{"formula": "β-Si3N4(0001) with 6.0 OH and 6.0 NH per nm²", "case": "band of the umbrella of CH3 bonded to N (mixed with the antisymmetric deformation of CH3 bonded to N; 6 modes per cell) at the reacting site after the step O-H* + Hf(NMe2)4 → O-Hf(NMe2)3* + HNMe2, 1.5 nm² cell", "xc": "r2SCAN+rVV10", "remark": "such values missed their lab check in r2SCAN+rVV10; the product may have lower forms", "lowest harmonic frequency in the band [cm⁻¹]": 1418, "ω_harm (highest mode of the band) [cm⁻¹]": 1457}
{"formula": "GaAlSb2", "sg": "P-4m2", "case": "lithium substitutional on gallium, chemically ordered alloy", "xc": "DFT-HSE06", "remark": "spin-orbit coupling matters here, and is left out; may be too deep", "(−/2−) CTL above the VBM [eV]": 0.41, "(−/2−) CTL below the CBM [eV]": 0.68}
{"formula": "wurtzite GaN", "case": "complex of a boron substitutional on gallium and a manganese substitutional on gallium, charge 0, C1 symmetry, atom: the defect's B, with 4 N as neighbours", "xc": "DFT-r2SCAN", "highest local vibrational mode (LVM) frequency with only this atom allowed to move [cm⁻¹]": 659, "Einstein wavenumber along the intermediate principal axis (all other atoms fixed) [cm⁻¹]": 619, "Einstein wavenumber along the softest principal axis (all other atoms fixed) [cm⁻¹]": 603}
{"formula": "bare Mo(110)", "case": "C atom (in C14H20HfO; bonded to H and 2 C, and to 2 Mo of the surface; one of 3 alike) of reacted Hf(MeCp)2Me(OMe) (rearranged), coverage 0.65 per nm²", "xc": "PBEsol ΔSCF on r2SCAN+rVV10 geometries", "remark": "not checked against measurements; other products may be lower", "core-level C 1s binding-energy shift (relative to C bonded to H, 2 C and Hf in gaseous Hf(MeCp)2Me(OMe), a weighted mean over 8 such atoms, after adding the adsorbate-free surface's work function) [eV]": -0.90}
{"formula": "amorphous In-Ga-Zn oxide (In:Ga:Zn = 2:3:1)", "case": "hydroxyl's O at an O vacancy holding two H (charge +2)", "xc": "LAK on r2SCAN geometries", "remark": "such values missed their lab check; a learned potential made the glass; some sites include a lasting rearrangement of the glass", "average magnitude of C_Q = e²qQ/h for ¹⁷O across 8 sites [MHz]": 6.16, "minimum magnitude of the ¹⁷O quadrupolar coupling constant C_Q over 8 sites [MHz]": 5.19, "8-site maximum of the magnitude of C_Q = eQV_zz/h for O-17 [MHz]": 7.08, "variability (1 SD) in the magnitude of the ¹⁷O QCC (C_Q) across 8 sites [MHz]": 0.66}
{"formula": "zincblende AlP", "sg": "F-43m", "case": "silver substitutional on aluminum", "xc": "DD-RSH-CAM", "shortest Ag–P separation, defect charge +1 [Å]": 2.52, "Δr(Ag) from the lattice site, q = +1 [Å]": 0.01, "shortest Ag–P separation, defect charge 0 [Å]": 2.45, "Δr(Ag) from the lattice site, q = 0 [Å]": 0.09, "shortest Ag–P separation, defect charge -1 [Å]": 2.45, "Δr(Ag) from the lattice site, q = -1 [Å]": 0.04}
{"formula": "interstitial H near the interface of HfO2 on Ge(001)", "case": "0.4 Å into the Ge from interface 2, the lower (001) face of Ge against HfO2, bonded to 1 O at charge +1, bonded to 1 O at charge -1", "xc": "DFT-HSE06", "remark": "one site in one model; one charge is only metastable; includes a wider rearrangement of the stack; its rebonding leaves an atom further out short of a bond; the H stays a proton, with its electrons on the stack's own atoms; its depth differs with its charge; this method missed its lab check", "Fermi energy relative to the Ge VBM at which charge states 0 and -1 are equally stable [eV]": -0.81, "separation of the Ge conduction-band bottom from the 0/-1 charge-state transition level, E_CBM − ε [eV]": 1.48, "(0/-1) charge transition level above the VBM of amorphous HfO2 [eV]": 0.98, "trap depth below the conduction band of amorphous HfO2, 0/-1 transition [eV]": 4.58}
{"formula": "Ga2O3 in the amorphous phase", "case": "Ga atom (bonded to 6 O; 3.80 Å from the defect) at an O vacancy holding one H (charge +1; as H on metal; the missing O was bonded to 3 Ga; nearest metals Ga at 2.0 Å, Ga at 2.0 Å, Ga at 2.2 Å, Ga at 3.1 Å and Ga at 3.3 Å)", "xc": "DFT-r2SCAN", "remark": "such values missed their lab check; a learned potential made the glass; the sign means little, as η is near 1", "⁷¹Ga NMR quadrupolar coupling parameter C_Q [MHz]": 7.5, "quadrupolar asymmetry parameter ηQ": 0.92}
{"formula": "a-InGaO (In:Ga = 1:5)", "case": "O atom (bonded to 2 In and 2 Ga at 1.83 to 2.36 Å), no defects, quench #3", "xc": "LAK on r2SCAN geometries", "remark": "such values missed their lab check; a learned potential made the glass", "C_Q(¹⁷O) [MHz]": -3.55}
{"formula": "amorphous In-Ga-Zn oxide (In:Ga:Zn = 3:2:1)", "case": "In atom (bonded to 6 O; 3.99 Å from the defect) at an O vacancy holding one H (charge -1; as H on metal; the missing O was bonded to 2 In, 1 Ga and 1 Zn; nearest metals Zn at 1.8 Å, Ga at 2.0 Å, In at 2.2 Å, In at 2.6 Å and In at 3.3 Å)", "xc": "HSE06 on r2SCAN geometries", "remark": "such values missed their lab check, which had only other elements; a learned potential made the glass; it may ionize in a larger cell; metals trap two of the electrons, and in HSE06 such forms are almost never as stable as charge +1; includes a lasting rearrangement of the glass", "indium-115 quadrupolar coupling C_Q [MHz]": 134}
{"formula": "amorphous In-Zn oxide (In:Zn = 1:3)", "case": "O atom (neighbours Zn at 1.91 Å (which has 4 O), Zn at 1.98 Å (4 O), Zn at 2.01 Å (4 O), Zn at 2.20 Å (4 O); 2.67 Å from the defect) at interstitial H (charge -1; as H on metal; nearest metals Zn at 1.6 Å, Zn at 2.4 Å, Zn at 2.4 Å, Zn at 2.7 Å and Zn at 3.2 Å)", "xc": "DFT-r2SCAN", "remark": "such values missed their lab check; a learned potential made the glass; usually not the lowest form at this charge; includes a lasting rearrangement of the glass", "C_Q(¹⁷O) [MHz]": -2.00, "quadrupolar asymmetry parameter ηQ": 0.28}
{"formula": "2H-MoSe2 (P63/mmc) with 6.25% of the Se atoms replaced by F (2.0×10²¹ cm⁻³)", "case": "bulk van der Waals crystal, ordered neutral dopants, lattice fixed at undoped-host r2SCAN+rVV10 values, m (Cs) site, without spin-orbit coupling", "xc": "r2SCAN on r2SCAN+rVV10 geometries", "remark": "not checked against measurements; another form is close in energy, and other methods may prefer it; one dopant per cell can't show mixed charge states", "no. of free carriers per dopant (host conduction or valence band)": 0.00}